- monoclinic ZrO2 (P21/c), C on O's site next to Ta on Zr's site, charge 0, spin 1/2, on the O site with 4 Zr at a mean 2.21 Å, about C1 symmetry, nucleus: Zr with 6 O at 2.04 to 2.31 Å and 1 C at 2.25 Å, 2.25 Å from the atom with the most spin: HSE06 (remark: hardly checked against measurements for such a metal; this charge is never the stable one; the isotropic part is numerically unsure by about 3 MHz; the isotropic part lacks core polarization) ⁹¹Zr Fermi contact term A$_{iso}$ -27.7 MHz